{"compound": "thermal ALD of CoSi2 on Si-terminated CoSi2(111) from Co(acac)3, then Si2Cl6, then H2", "system": "doses: 10 Pa for 2 s then 100 Pa for 10 s then 100 Pa for 10 s, with 5 s purges, acac: acetylacetonate", "method": "a mean-field microkinetic model on RPBE//rev-vdW-DF2 (worse than guessing on published processes)", "remark": "this model missed its lab check; growth from the precursor alone may be false; the model has no sink for the precursor's carbon, so any that stays limits growth; no growth of CoSi2; that may be false, as this functional puts deposition too far uphill", "net Co deposition per ALD cycle at 100 °C [atoms/nm²]": 0.00, "net Si deposition per ALD cycle at 100 °C [atoms/nm²]": 0.00, "net Co deposition per ALD cycle at 200 °C [atoms/nm²]": 0.00, "net Si deposition per ALD cycle at 200 °C [atoms/nm²]": 0.00, "net Co deposition per ALD cycle at 300 °C [atoms/nm²]": 0.00, "net Si deposition per ALD cycle at 300 °C [atoms/nm²]": 0.00}
{"compound": "thermal atomic layer deposition of CoSi from CoCl2 followed by SiH3N(CH3)2 on the mixed Co/Si-terminated CoSi(100) surface", "system": "doses: 10 Pa for 2 s then 100 Pa for 10 s, with 5 s purges", "method": "a mean-field microkinetic model on optB88-vdW//rev-vdW-DF2 (worse than guessing on published processes)", "remark": "this model missed its lab check; growth from the precursor alone may be false; some by-products' volatility is assumed; saturation is unsure, as dense layers rebuild the surface; no growth of CoSi, with solid C favoured; that may be false, as this functional puts deposition too far uphill", "net Co deposition per ALD cycle at 100 °C [atoms/nm²]": 0.045, "net Si deposition per ALD cycle at 100 °C [atoms/nm²]": 0.090}